DFT results

According to DFT-LDA, Ta<sub>8</sub>Ir<sub>8</sub>Al<sub>15</sub>Pb (space group I4mm) has a density of states within about 0.4 eV of the Fermi energy of 0.313 states/eV per atom.

According to r2SCAN+D3(BJ), Ni3GaTe2 (space group P63/mmc) has a density of states within about 0.4 eV of the Fermi energy of 0.575 states/eV per atom.

According to DFT (PBEsol), an Ag<sub>Pd</sub> center (site 1 of 2) in D022 Pd<sub>3</sub>In (site fraction 1/24) has a density of states within about 0.4 eV of the Fermi energy of 0.506 states/eV per atom.

According to HSE06 hybrid DFT, WHfTiS6 (space group P312) has a density of states within about 0.4 eV of the Fermi energy of 0.141 states/eV per atom, a spin polarization ratio near the Fermi energy of 82.88 % and a maximum site-projected spin moment of 1.373 μ_B.

At the LAK level, MoWTl<sub>2</sub>O<sub>8</sub> (space group Immm) shows a density of states within about 0.4 eV of the Fermi energy of 0.279 states/eV per atom.

According to HSE06 hybrid DFT, Zn substituting for Ga (next to 6 Ga, 1 Ni and 6 Pd) in Pd3NiGa4 (space group R3) (25% Zn) has a density of states within about 0.4 eV of the Fermi energy of 0.351 states/eV per atom.

According to HSE06 hybrid DFT, a Sb<sub>Ge</sub> center (site 3 of 3) in Ge<sub>3</sub>Bi<sub>2</sub>Te<sub>6</sub> (space group P1) (site fraction 1/9) (remark: doubtful) has a density of states within about 0.4 eV of the Fermi energy of 0.354 states/eV per atom.

According to OFR2, Pd<sub>3</sub>Cu<sub>5</sub> (space group Cmmm) has a density of states within about 0.4 eV of the Fermi energy of 0.552 states/eV per atom.